Computed values

When Pb3La5 (space group P63/mcm, no. 193) is calculated with r²SCAN, the density of states within about 0.4 eV of the Fermi level is 0.879 states/eV per atom.
We ran LDA on PtTiS2Se2 (space group P3m1, no. 156) (with the lattice vectors of SnPtS2Se2) (remark: doubtful) and found that its density of states within about 0.2 eV of the Fermi level is 0.250 states/eV per atom.